Calculated properties

Within r2SCAN, 4H-SiC (P63mc) with Ga on 6.25% of the C sites (3.0×10²¹ cm⁻³) (periodic array of neutral dopants, site beside 4 Si (hexagonal), at the undoped r2SCAN lattice, site symmetry 3m) (remark: not checked against measurements; another form is close in energy, and other methods may prefer it) is found to have a lattice strain along c if the cell were freed of 2.411 %, a lattice strain perpendicular to c if the cell were freed of 1.359 %, a linear lattice strain per dopant density of 5.65 Å³ and a calculated change in the band gap from the dopants' lattice strain alone of -0.050 eV.

4H-SiC:P (P63mc, 1.56% of Si sites, [P] = 7.6×10²⁰ cm⁻³) (periodic array of neutral dopants, site beside 4 C (quasi-cubic), at the undoped r2SCAN lattice, site symmetry 3m) was studied in r2SCAN (remark: not checked against measurements; another form is close in energy, and other methods may prefer it), where its lattice strain along c if the cell were freed equals -0.043 %, its lattice strain perpendicular to c if the cell were freed equals -0.049 %, its linear lattice strain per dopant density equals -0.63 Å³ and its calculated change in the band gap from the dopants' lattice strain alone equals 0.000 eV.

Within r2SCAN, rhombohedral InGaZnO4 (R3m) with Se substituting for 6.25% of the O (3.1×10²¹ dopants per cm³) (crystal with Ga and Zn in separate layers, periodic array of neutral dopants, site beside 1 Ga and 3 Zn, at the undoped r2SCAN lattice, site symmetry 3m) (remark: not checked against measurements; another form is close in energy, and other methods may prefer it) is found to have a lattice strain along c if the cell were freed of 2.540 %, a lattice strain perpendicular to c if the cell were freed of 1.221 %, a linear lattice strain per dopant density of 5.42 Å³ and a calculated change in the band gap from the dopants' lattice strain alone of -0.214 eV.

Within r2SCAN, heavily Sb-doped 4H-SiC (P6_3mc) with 6.25% substitution on the Si sublattice (3.0×10²¹ cm⁻³) (periodic array of neutral dopants, site beside 4 C (quasi-cubic), at the undoped r2SCAN lattice, site symmetry 3m) (remark: not checked against measurements; another form is close in energy, and other methods may prefer it) is found to have a lattice strain along c if the cell were freed of 1.046 %, a lattice strain perpendicular to c if the cell were freed of 1.007 %, a linear lattice strain per dopant density of 3.37 Å³ and a calculated change in the band gap from the dopants' lattice strain alone of 0.000 eV.

Within r2SCAN, heavily Sn-doped 4H-SiC (P6_3mc) with 6.25% substitution on the C sublattice (3.0×10²¹ cm⁻³) (periodic array of neutral dopants, site beside 4 Si (hexagonal), at the undoped r2SCAN lattice, site symmetry 3m) (remark: not checked against measurements; another form is close in energy, and other methods may prefer it) is found to have a lattice strain along c if the cell were freed of 3.357 %, a lattice strain perpendicular to c if the cell were freed of 1.731 %, a linear lattice strain per dopant density of 7.52 Å³ and a calculated change in the band gap from the dopants' lattice strain alone of -0.079 eV.